gas-phase reaction Ge(NMe2)4 → GeH(NMe2)3 + MeN=CH2 | transition-state theory on CCSD(T)//PBE0-D3(BJ) (remark: not checked against measurements) | common logarithm of the unimolecular rate coefficient in the high-pressure limit (s⁻¹), 200 °C -20.9 | common logarithm of the unimolecular rate coefficient in the high-pressure limit (s⁻¹), 300 °C -14.8 | common logarithm of the unimolecular rate coefficient in the high-pressure limit (s⁻¹), 400 °C -10.5
the gas-phase reaction GeH3(OSiMe3) → GeH2 + SiMe3(OH) | transition-state theory on CCSD(T)//PBE0-D3(BJ) (remark: not checked against measurements) | common logarithm of the unimolecular rate coefficient in the high-pressure limit (s⁻¹), 200 °C -14.2 | common logarithm of the unimolecular rate coefficient in the high-pressure limit (s⁻¹), 300 °C -9.4 | common logarithm of the unimolecular rate coefficient in the high-pressure limit (s⁻¹), 400 °C -6.0